First-principles data

scalar-relativistic MP2 predicts that an isolated pair of neutral K and Ru atoms (lowest electronic state found, relative to the separate atoms) (remark: not checked against measurements) has an interaction energy (0.7 Å apart) of 515.9 eV, an interaction energy (0.8 Å apart) of 305.1 eV, an interaction energy (0.9 Å apart) of 182.8 eV, an interaction energy (1 Å apart) of 112.8 eV, an interaction energy (1.1 Å apart) of 71.40 eV and an interaction energy (1.2 Å apart) of 45.75 eV. scalar-relativistic CCSD(T) predicts that a neutral Sc atom interacting with a neutral As atom in vacuum (lowest state found, referenced to the free atoms) (remark: not checked against measurements) has an interaction energy (0.25 Å apart) of 7595.9 eV, an interaction energy (0.3 Å apart) of 4933.0 eV, an interaction energy (0.35 Å apart) of 3392.4 eV, an interaction energy (0.4 Å apart) of 2434.0 eV, an interaction energy (0.45 Å apart) of 1725.2 eV and an interaction energy (0.5 Å apart) of 1231.6 eV. scalar-relativistic PBE0 predicts that a neutral Mo atom interacting with a neutral Os atom in vacuum (lowest state found, referenced to the free atoms) (remark: not checked against measurements) has an interaction energy (0.35 Å apart) of 10654.3 eV, an interaction energy (0.4 Å apart) of 7304.5 eV, an interaction energy (0.45 Å apart) of 5094.6 eV, an interaction energy (0.5 Å apart) of 3593.9 eV, an interaction energy (0.6 Å apart) of 1922.2 eV and an interaction energy (0.7 Å apart) of 1102.0 eV. scalar-relativistic Hartree-Fock predicts that a neutral Li atom interacting with a neutral Na atom in vacuum (lowest state found, referenced to the free atoms) (remark: not checked against measurements) has an interaction energy (0.05 Å apart) of 6911.4 eV, an interaction energy (0.07 Å apart) of 4446.7 eV, an interaction energy (0.1 Å apart) of 2686.7 eV, an interaction energy (0.125 Å apart) of 1903.9 eV, an interaction energy (0.15 Å apart) of 1404.9 eV and an interaction energy (0.2 Å apart) of 830.6 eV. scalar-relativistic MP2 predicts that a neutral Be atom interacting with a neutral Ga atom in vacuum (lowest state found, referenced to the free atoms) (remark: not checked against measurements) has an interaction energy (1.4 Å apart) of 5.658 eV, an interaction energy (1.5 Å apart) of 3.716 eV, an interaction energy (1.6 Å apart) of 2.388 eV, an interaction energy (1.8 Å apart) of 0.976 eV, an interaction energy (2 Å apart) of 0.264 eV and an interaction energy (2.2 Å apart) of -0.111 eV. scalar-relativistic LDA predicts that a neutral Hf atom interacting with a neutral Bi atom in vacuum (lowest state found, referenced to the free atoms) (remark: not checked against measurements) has an interaction energy (0.45 Å apart) of 7862.5 eV, an interaction energy (0.5 Å apart) of 5479.7 eV, an interaction energy (0.6 Å apart) of 2816.4 eV, an interaction energy (0.7 Å apart) of 1563.4 eV, an interaction energy (0.8 Å apart) of 908.0 eV and an interaction energy (0.9 Å apart) of 547.6 eV. scalar-relativistic MP2 predicts that a neutral H atom interacting with a neutral Ir atom in vacuum (lowest state found, referenced to the free atoms) (remark: not checked against measurements; lacks spin-orbit coupling, which matters here) has an interaction energy (0.45 Å apart) of 179.3 eV, an interaction energy (0.5 Å apart) of 130.4 eV, an interaction energy (0.6 Å apart) of 70.66 eV, an interaction energy (0.7 Å apart) of 38.88 eV, an interaction energy (0.8 Å apart) of 21.06 eV and an interaction energy (0.9 Å apart) of 10.66 eV. scalar-relativistic CCSD(T) gives an isolated pair of neutral Kr and Sn atoms (lowest electronic state found, relative to the separate atoms) (remark: not checked against measurements) an interaction energy (0.4 Å apart) of 5127.3 eV, an interaction energy (0.45 Å apart) of 3613.4 eV, an interaction energy (0.5 Å apart) of 2628.6 eV, an interaction energy (0.6 Å apart) of 1505.4 eV, an interaction energy (0.7 Å apart) of 912.9 eV and an interaction energy (0.8 Å apart) of 558.1 eV. scalar-relativistic LDA gives a neutral Sc atom interacting with a neutral W atom in vacuum (lowest state found, referenced to the free atoms) (remark: not checked against measurements) an interaction energy (0.7 Å apart) of 625.2 eV, an interaction energy (0.8 Å apart) of 362.6 eV and an interaction energy (0.9 Å apart) of 214.3 eV. scalar-relativistic LDA predicts that a neutral Zr atom interacting with a neutral Ru atom in vacuum (lowest state found, referenced to the free atoms) (remark: not checked against measurements) has an interaction energy (0.3 Å apart) of 10480.4 eV, an interaction energy (0.35 Å apart) of 7119.4 eV, an interaction energy (0.4 Å apart) of 5050.5 eV, an interaction energy (0.45 Å apart) of 3539.5 eV, an interaction energy (0.5 Å apart) of 2545.8 eV and an interaction energy (0.6 Å apart) of 1429.1 eV. scalar-relativistic Hartree-Fock gives a neutral Ca atom interacting with a neutral Nb atom in vacuum (lowest state found, referenced to the free atoms) (remark: not checked against measurements) an interaction energy (0.25 Å apart) of 8735.9 eV, an interaction energy (0.3 Å apart) of 5779.6 eV, an interaction energy (0.35 Å apart) of 4010.5 eV, an interaction energy (0.4 Å apart) of 2767.6 eV, an interaction energy (0.45 Å apart) of 1977.8 eV and an interaction energy (0.5 Å apart) of 1461.8 eV. scalar-relativistic ωB97M-V gives an isolated pair of neutral In and Pt atoms (lowest electronic state found, relative to the separate atoms) (remark: not checked against measurements; lacks spin-orbit coupling, which matters here) an interaction energy (1.8 Å apart) of 5.865 eV, an interaction energy (2 Å apart) of -0.034 eV and an interaction energy (2.2 Å apart) of -2.240 eV.